- the reaction Mo(C6H6)2(g) + 2 SiH3N(CH3)2(g) → MoSi2(s) + C6H6(g) + 2 CH3NCH2(g) + 3 C2H2(g) + 4 H2(g): optB88-vdW//rev-vdW-DF2 (remark: this method missed its lab check, putting depositions too far uphill) E_elec(products) − E_elec(reactants) 7.00 eV, reaction free energy at 200 °C with each gas at 1 bar 1.53 eV, reaction free energy at 300 °C with each gas at 1 bar 0.54 eV, reaction free energy at 400 °C with each gas at 1 bar -0.46 eV
- reaction Cu(hfac)(cod)(g) + AlH3(N(CH3)3)(g) → Cu(s) + AlH2(hfac)(g) + cod(g) + N(CH3)3(g) + 1/2 H2(g), cod: 1,5-cyclooctadiene, hfac: hexafluoroacetylacetonate: RPBE//rev-vdW-DF2 (remark: this method missed its lab check, putting depositions too far uphill) E_elec(products) − E_elec(reactants) -1.30 eV, reaction free energy at 200 °C with each gas at 1 bar -2.47 eV, reaction free energy at 300 °C with each gas at 1 bar -2.69 eV, reaction free energy at 400 °C with each gas at 1 bar -2.91 eV